HfZr6In (Amm2), +0.8% uniaxial strain along [001]
functional: PBEsol
density of electronic states g(E) within roughly 0.4 eV on either side of the Fermi level: 1.224 states/eV per atom
ΔE vs. the undeformed cell: 0.494 meV atom⁻¹
uniaxial stress (tension positive): 0.765 GPa